DFT-LDA run on In₂TeSe in No. 12, nanosheet, 2 layers finished: electron band mass = 0.35 m₀